[HSE06-D3(BJ)//r2SCAN+rVV10] OH-terminated SiO2(101) (α-cristobalite, single silanols, 4.9 OH nm⁻²), etch step (*O)3SiBr + HF(g) + H2O(g) → (*O)2SiBrF + *OH + H2O(g) (HF breaking the Si-O back bond, with H2O as the proton's relay), 1.63 nm² surface cell (remark: not checked against measurements): ΔE_ads of the co-adsorbed reactant pair (negative if favorable) = -1.31 eV, E(separated products) − E(separated reactants) = 0.70 eV, reaction energy from separated reactants to separated products at the most favorable site found = -0.30 eV, E(adsorbed products) − E(separated reactants) = 0.01 eV